Y5Pd4In in P4/mmm, (110) surface, 7.4 Å film by r2SCAN+SOC (remark: doubtful) => DOS within ~0.2 eV of E<sub>F</sub> 0.603 states/eV per atom
Sc4AuGa3 in P4/mmm, Pt substituting for Au, 1 in 4 by PET-MAD-S 1.6 (machine-learned potential) => ΔE<sub>sub</sub> -0.9 eV
YAgOSe in R-3m by LDA => theoretical bandgap 0.6 eV
PbF<sub>3</sub> in #225, (001) slab, 18.0 Å thick by PBEsol => EA 6.4 eV
SiGeC<sub>2</sub> in #31 by HSE12 => theoretical bandgap 3.1 eV
TaNi in #129 by r2SCAN => bulk elastic modulus 227 GPa
Ta<sub>2</sub>CrFe in #225, Cu substitutional on Fe (Cu<sub>Fe</sub>), 1/8 substitution by PBEsol => ΔE<sub>sub</sub> 1.1 eV
NaAg<sub>2</sub>Cl<sub>3</sub> in #139, (110) slab, 11.0 Å thick by r2SCAN+rVV10 => theoretical direct gap E<sub>g</sub>,dir 2.562 eV
Sc2Pt9Zn in P4/mmm, neutral Pt vacancy (site 1 of 4), 24-atom cell by PBEsol => DOS within ~0.4 eV of E<sub>F</sub> 0.703 states/eV per atom
InGa4P4As in R3m, (11-20) surface, 3.9 Å film by HSE06 => EA 3.4 eV
MgZr2Pt2 in P4/mbm, neutral Zr vacancy, 30-atom cell, from the pure elements by r2SCAN => defect formation enthalpy ΔH<sub>f</sub> 3.6 eV
TiTa<sub>5</sub>Al<sub>2</sub>C<sub>4</sub> in #164 by r2SCAN => ΔE<sub>f</sub> -0.7 eV atom⁻¹
RhPSe in #198 by BEEF-vdW => V/N 17 A^3/atom
Cd<sub>5</sub>Hg<sub>2</sub>Se<sub>7</sub> in #1 by PBEsol => theoretical gap between the highest occupied and lowest unoccupied levels 0.021 eV
Sc4GeCBi in P21/m by r2SCAN+SOC => DOS within ~0.4 eV of E<sub>F</sub> 0.595 states/eV per atom
Ti<sub>2</sub>MoGe<sub>2</sub>Si<sub>4</sub> in #21, Ga substitutional on Ge (Ga<sub>Ge</sub>), 1/8 substitution by SevenNet-0 (machine-learned potential) => ΔE<sub>sub</sub> 0.0 eV
rorisite (CaFCl) in #129, neutral missing Ca atom (v<sub>Ca</sub>), biaxial ε<sub>∥</sub> = +1.2% on (001), 24 atoms/cell by PBEsol => mean radial displacement of the defect's first coordination shell (positive outward) 0.199 Å, displacement d<sub>max</sub> of the most displaced host atom 0.199 Å
Mg<sub>4</sub>PtSi<sub>2</sub> in #166, (11-20) slab, 11.0 Å thick by HISS (remark: doubtful: it includes the strain energy of another functional's geometry) => surface formation energy 0.9 J m⁻²
Ti<sub>2</sub>NbAl<sub>9</sub> in #71 by HSE06 => DOS within ~0.4 eV of E<sub>F</sub> 0.282 states/eV per atom
In4PAsSb2 in I-42m, neutral P interstitial, 32-atom cell, from the pure elements by r2SCAN+D3(BJ)-ATM (remark: doubtful) => defect formation enthalpy ΔH<sub>f</sub> 2.1 eV
TaW<sub>2</sub>Al in #71 by OFR2 => theoretical bandgap 0.0 eV
Zr<sub>2</sub>Ta<sub>2</sub>Se<sub>7</sub>S in #164, middle pair by r2SCAN+D3(BJ) (remark: doubtful: the cell, or its vacuum, may be too small for this result) => pair interaction energy (negative = attractive) 0.022 eV
Pd<sub>2</sub>Si in #129, (100) slab, 9.3 Å thick by r2SCAN+rVV10 => DOS within ~0.2 eV of E<sub>F</sub> 0.266 states/eV per atom
Sc<sub>2</sub>Ir<sub>3</sub>Sn<sub>2</sub> in #160, neutral Sn-on-Ir antisite (Sn<sub>Ir</sub>) (site 2 of 3), supercell size: 28 atoms by HSE06 => DOS within ~0.4 eV of E<sub>F</sub> 0.204 states/eV per atom
CrFe<sub>2</sub>Ni<sub>5</sub> in #139, neutral Fe-on-Ni antisite (Fe<sub>Ni</sub>) (next to 4 Fe and 8 Ni), supercell size: 32 atoms by PBEsol (remark: doubtful) => mean radial displacement of the defect's first coordination shell (positive outward) 0.005 Å, displacement d<sub>max</sub> of the most displaced host atom 0.007 Å
Sc<sub>3</sub>Pt<sub>4</sub>In in #166 by PBEsol => V/N 17 A^3/atom
1T'-TaTe2 in C2/m, Sn substituting for Te (site 1 of 3), 8.33% Sn by HSE06+D3(BJ) => DOS within ~0.4 eV of E<sub>F</sub> 0.338 states/eV per atom
ScIr2NiB in P4/mmm, neutral B vacancy, 30-atom cell by r2SCAN => DOS within ~0.4 eV of E<sub>F</sub> 0.516 states/eV per atom
TiCoGe in P31m by r2SCAN => DOS within ~0.4 eV of E<sub>F</sub> 0.647 states/eV per atom, DOS spin polarization near E<sub>F</sub> -1.68 %, largest on-site spin moment 0.805 μ_B
high-temperature hexagonal BaAl<sub>2</sub>O<sub>4</sub> by HSE06 => unit-cell parameter a 5.208 Å, c 8.885 Å, density ρ 4.062 g/cm3, mean nearest-neighbour distance 1.909 Å, average bond length from Al to its 4 closest atoms 1.748 Å [measured: a = 5.224, c = 8.795 Å; BaAl2O4 (P63): density 3.99 g/cm³]
Au4In2SnSb in I4/mmm, Bi substituting for Sn, 1 in 4 by HSE06 (remark: doubtful) => ΔE<sub>sub</sub> 0.2 eV
Cs<sub>2</sub>AgCl<sub>7</sub> in #139 by PET-OMat-S (machine-learned potential) => lowest zone-centre optic mode frequency (negative when imaginary) 19.87 cm^-1